Simulation summary

Task: estimate the DFT-PBEsol result for a (010)-oriented film of ScZrZn3 intermetallic (~13 Å thick, indexed on the ordered crystal's axes, outermost Sc replaced by Er).
Answer: DOS within ~0.2 eV of E_F 2.035 states/eV per atom, spin polarization near E_F -62.61 % and highest spin moment of any atom 2.432 μ_B

Task: estimate the DFT-HSE06 result for a (11-20)-oriented surface of trigonal Co2Pd3Ni intermetallic in P3m1 (t_film = 3.9 Å).
Answer: DOS within ~0.2 eV of E_F 0.237 states/eV per atom, spin polarization near E_F 10.67 % and highest spin moment of any atom 2.320 μ_B

Q: What does rMS-RPBEl give for a (11-20) film of VO (about 9 Å thick) (remark: doubtful: the cells may be in different spin or electronic states, so their differences needn't come from the stated change)?
A: The DOS within ~0.2 eV of E_F is 0.414 states/eV per atom.

Q: What does DFT (LDA) give for a (101)-oriented surface of tetragonal yttrium antimonide (Y2Sb) in P4/nmm (t_film = 11.7 Å)?
A: The DOS within ~0.2 eV of E_F is 1.375 states/eV per atom.

Task: estimate the DFT-r2SCAN result for orthorhombic Ti5Cu intermetallic in Cmmm.
Answer: DOS within ~0.2 eV of E_F 1.362 states/eV per atom

Task: estimate the HISS result for the orthorhombic Ti6CO2(001) surface in Pnnm (t_film = 17.8 Å).
Answer: DOS within ~0.2 eV of E_F 0.390 states/eV per atom

Task: estimate the TASK result for tetragonal Pt3AgGa2 intermetallic in P4/mmm.
Answer: DOS within ~0.2 eV of E_F 0.315 states/eV per atom

Task: estimate the r2SCAN+SOC result for a (100)-oriented surface of tetragonal NbWMo3 intermetallic in I4mm (t_film = 6.3 Å).
Answer: DOS within ~0.2 eV of E_F 0.950 states/eV per atom

Q: What does vdW-DF-cx give for the (001) surface of AgS2 in Pa-3 (12.2 Å film)?
A: The DOS within ~0.2 eV of E_F is 0.507 states/eV per atom.

Q: What does DFT (LDA) give for the (001) surface of CaLaSe2 in I41/amd (17.8 Å film) (remark: doubtful: the k-mesh, or the interpolation on it, may be too coarse)?
A: The DOS within ~0.2 eV of E_F is 0.367 states/eV per atom.

Q: What does r2SCAN+SOC give for a (001)-oriented surface of monoclinic Hf2RuAu6 intermetallic in C2/m (t_film = 6.2 Å)?
A: The DOS within ~0.2 eV of E_F is 0.633 states/eV per atom.

Task: estimate the DFT (LDA) result for the (100) surface of TiRh5Zn2 in I4/mmm (5.9 Å film).
Answer: DOS within ~0.2 eV of E_F 1.098 states/eV per atom

Q: What does DFT-PBEsol give for a (101) film of Pt4Au (about 10 Å thick ({531} on the underlying cubic axes), with Pd for the outermost Pt)?
A: The DOS within ~0.2 eV of E_F is 1.509 states/eV per atom.

Task: estimate the v2-sregTM result for a (0001)-oriented surface of rhombohedral PdAu12In6 intermetallic in R-3 (t_film = 8.0 Å) (remark: doubtful).
Answer: DOS within ~0.2 eV of E_F 0.272 states/eV per atom

Q: What does WC give for rhombohedral NiAg2Cu4 intermetallic in R3m?
A: The DOS within ~0.2 eV of E_F is 0.463 states/eV per atom.

Task: estimate the rVV10 result for a 2D sheet of rhombohedral gallium tin telluride (GaSnTe) in R-3m (1-layer-thick film).
Answer: DOS within ~0.2 eV of E_F 0.136 states/eV per atom